Calculated properties

r2SCAN gives Sc3C2Ge in P63/mmc (-0.75% biaxial strain parallel to (11-20)) a density of states within about 0.4 eV of the Fermi level of 0.579 states/eV per atom, an energy relative to the unstrained cell of 0.632 meV/atom and a mean in-plane stress, positive in tension of -1.089 GPa.